Computed values

DFT-HSE06 run on wurtzite GaN in P6_3mc, Ca-Cd pair (Ca_Ga–Cd_Ga), charge +1, spin 3/2, about C1 symmetry, nucleus: Ga with 4 N at 1.92 to 1.96 Å, 1.96 Å from the atom with the most spin, the higher in isotropic coupling's size of 2 such (remark: a state with opposed spins is lower; the ground state is unsure; the isotropic part lacks core polarization) finished: smallest-magnitude principal value of the ⁶⁹Ga hyperfine tensor = -33.0 MHz, middle principal value of A(⁶⁹Ga) by magnitude = -34.4 MHz, gallium-69 hyperfine parameter along the principal axis of strongest coupling = -35.1 MHz
DFT-HSE06 run on β-Ga2O3, Al-Ti pair (Al_Ga–Ti_Ga), charge 0, spin 1/2, on the Ga site with 6 O at a mean 2.00 Å and the Ga site with 6 O at a mean 2.00 Å, about C1 symmetry, nucleus: Ga with 4 O at 1.83 to 1.87 Å, 3.29 Å from the atom with the most spin (remark: rough, as it's sensitive to the k-mesh; the isotropic part lacks core polarization) finished: smallest-magnitude principal value of the ⁶⁹Ga hyperfine tensor = 42.8 MHz, middle principal value of A(⁶⁹Ga) by magnitude = 43.5 MHz, gallium-69 hyperfine parameter along the principal axis of strongest coupling = 47.5 MHz